We ran PBEsol on wurtzite AlN doped with 8.33% In on the cation sites ((0001) layer biaxially strained by +1%, one quasi-random Al$_{44}$In$_4$N$_{48}$ structure, one polar domain) (remark: the same calculation in r2SCAN+rVV10 missed its lab check) and found that its piezoelectric strain coefficient d$_{33}$,f of a clamped thin film, normal to the film plane is 5.29 pm/V.
We ran PBEsol on wurtzite Al0.75Sc0.25N with Ga on 8.33% of the cation sites ((0001) film at +3% biaxial strain, one quasi-random Al32Sc12Ga4N48 cell, single domain) (remark: the same calculation in r2SCAN+rVV10 missed its lab check) and found that its piezoelectric strain coefficient d$_{33}$,f of a clamped thin film, normal to the film plane is 20.72 pm/V.